Sc₆AsP₂Sb₃ (C2/m, no. 12); r2SCAN; average bond length from As to its 6 closest atoms: 2.742 Å; average bond length from P to its 6 closest atoms: 2.697 Å